Simulation summary

Within DFT (PBEsol), a (110) slab of face-centered cubic platinum (6.9 Å film) is found to have a mean nearest-neighbour distance of 2.644 Å, a distance between the top and bottom atomic planes of the slab of 5.260 Å and a minimum atomic pair distance r_min of 2.630 Å.
Within DFT (PBEsol), cubic GaMgNi2 (Fm-3m) is found to have a density of states N(E) averaged over approximately E_F ± 0.2 eV of 0.593 states/eV per atom and a Fermi velocity averaged over the Fermi surface of 5.452 10⁵ m/s.
Within DFT (PBEsol), a neutral As vacancy in KZnAs (P63/mmc) (24-atom cell) (remark: doubtful) is found to have a total magnetic moment per cell of 0.444 Bohr magnetons and a largest local magnetic moment (spin contribution) of 0.024 Bohr magnetons.
monoclinic ordered Hf0.5Zr0.5O2 (C2/m) was studied in DFT (PBE), where its G_Hill equals 43.71 GPa, its aggregate Young's modulus Y (VRH) equals 121.1 GPa, its polycrystalline Poisson's ratio ν (Hill average) equals 0.385, its polycrystalline longitudinal sound velocity equals 6.053 km s⁻¹, its speed of sound (shear waves, polycrystal) equals 2.615 km s⁻¹ and its Debye temperature from elastic constants equals 361.1 K.